Simulation summary

formula; system; functional; remark; ¹⁷O QCC (C_Q) [MHz]
amorphous InGaZnO4 (cooled at 270 K/ps); "O atom (bonded to 1 In, 1 Ga and 2 Zn; 3.25 Å from the defect) at interstitial H (charge -1; as H on metal; nearest metals In at 1.9 Å, In at 1.9 Å, Zn at 2.9 Å, Ga at 3.1 Å and Zn at 3.7 Å)"; LAK on r2SCAN geometries; "such values missed their lab check; a learned potential made the glass; usually not the lowest form at this charge"; 2.47